{"compound": "Sc4GaTe2Se", "space_group": "P2/m, no. 10", "system": "neutral Ga antisite on the Sc site (next to 2 Ga, 1 Se and 3 Te), 32-atom cell, from the pure elements", "method": "SevenNet-0 (machine-learned potential)", "E_f [eV]": 1.5}
{"compound": "CdHg4S2Se3", "space_group": "Cm, no. 8", "method": "AK13", "harmonic mean of the directional hole effective masses [m₀]": 0.183}
{"compound": "Zr3RuFe2", "space_group": "P4/mmm, no. 123", "system": "(101)-oriented surface, 9.0 Å film", "method": "HISS", "density of states within about 0.2 eV of the Fermi energy [states/eV per atom]": 0.392, "spin polarization near EF [%]": 32.47, "maximum atom-resolved spin moment [μB]": 2.650}
{"compound": "Cd3ZnSTe3", "space_group": "R3m, no. 160", "method": "Stillinger-Weber (force field)", "cell volume per atom [A^3/atom]": 30}
{"compound": "Zr7C3N4", "space_group": "C2/m", "method": "PBEsol", "density of states within about 0.4 eV of the Fermi energy [states/eV per atom]": 0.260}
{"compound": "Ag3In2GaSe6", "space_group": "C2, no. 5", "system": "neutral In antisite on the Ag site (site 1 of 4), 24-atom cell", "method": "M05-2X", "calculated widest DOS gap near the Fermi level EF [eV]": 2.750, "calculated energy gap between occupied and unoccupied states [eV]": 2.750}
{"compound": "Hf6PtBi", "space_group": "Pm-3", "system": "neutral Bi-on-Hf antisite, 32-atom cell", "method": "PBEsol", "density of states within about 0.4 eV of the Fermi energy [states/eV per atom]": 0.827}
{"compound": "BeHg3Te4", "space_group": "I-42m, no. 121", "method": "PET-OMAD-S (machine-learned potential)", "E_form [eV atom⁻¹]": -0.2}
{"compound": "monoclinic RuP4", "system": "(010)-oriented surface, 9.3 Å film", "method": "HSEsol", "calculated smallest direct gap [eV]": 1.174, "measured": "bulk RuP4 (r, CdP4 type, P21/c): band gap 0.38 eV (powder, 300 to 500 K, thermal gap, twice the resistivity activation energy, resistivity vs temperature)"}
{"compound": "MoPO4", "space_group": "Cmcm, no. 63", "method": "evGW@r2SCAN", "remark": "not the ground state", "calculated widest DOS gap near the Fermi level EF [eV]": 3.808, "calculated energy gap between occupied and unoccupied states [eV]": 3.808}
{"compound": "Ba3IrO6", "space_group": "C2/m", "method": "HSE06", "average distance d_avg from Ba to the 5 nearest atoms [Å]": 2.672}
{"compound": "Sr2Pd5Au5", "space_group": "Pmmm, no. 47", "method": "HSE06", "density of states within about 0.4 eV of the Fermi energy [states/eV per atom]": 0.251}
{"compound": "Hf3ZrRh2", "space_group": "P4/mmm, no. 123", "system": "(110)-oriented surface, 6.9 Å film", "method": "HSE06", "workfunction [eV]": 3.9}
{"compound": "Sr2HfZrO6", "space_group": "I4/m", "method": "PBEsol", "static dielectric constant κ": 41}
{"compound": "Hf3Co2Ni2Si5", "space_group": "Pmm2, no. 25", "system": "neutral H at an interstitial site, 24-atom cell", "method": "AM05", "density of states within about 0.4 eV of the Fermi energy [states/eV per atom]": 0.485}
{"compound": "Cu4SnSiS6", "space_group": "Cm, no. 8", "method": "HSE06", "cell volume per atom [A^3/atom]": 19}
{"compound": "Sc6Sb2As3Te", "space_group": "C2/m, no. 12", "system": "neutral vacant Sc site (next to 3 As and 3 Sb), 36-atom cell", "method": "r2SCAN", "density of states within about 0.4 eV of the Fermi energy [states/eV per atom]": 0.236}
{"compound": "V2SnPt2Se10", "space_group": "Cm, no. 8", "system": "2D sheet, 1 layer", "method": "r2SCAN+D3(BJ)", "density of states within about 0.2 eV of the Fermi energy [states/eV per atom]": 0.286, "spin polarization near EF [%]": 53.20, "maximum atom-resolved spin moment [μB]": 1.460}
{"compound": "Ni3Au3InSn5", "space_group": "P3m1, no. 156", "system": "neutral Au antisite on the Ni site (site 2 of 3), 36-atom cell", "method": "r2SCAN", "density of states within about 0.4 eV of the Fermi energy [states/eV per atom]": 0.407}
{"compound": "Sc10As3Se3", "space_group": "P-62m", "method": "LDA", "density of states within about 0.4 eV of the Fermi energy [states/eV per atom]": 0.736}
{"compound": "Co3Si", "space_group": "Cmcm", "system": "(001) surface, 3.6 Å film", "method": "r2SCAN", "average nearest-neighbor distance [Å]": 2.388, "slab thickness d between the centres of the outermost atoms [Å]": 1.971, "minimum interatomic distance [Å]": 2.384}
{"compound": "NbW", "space_group": "P4/nmm, no. 129", "system": "(110)-oriented surface, 11.2 Å film", "method": "r2SCAN+SOC", "density of states within about 0.2 eV of the Fermi energy [states/eV per atom]": 1.117}
{"compound": "TiCuB", "space_group": "Cmcm, no. 63", "method": "PBEsol", "bulk modulus B0 [GPa]": 197}
{"compound": "In3P2As", "space_group": "Pmn21, no. 31", "method": "PBEsol", "calculated VBM–CBM gap [eV]": 0.1}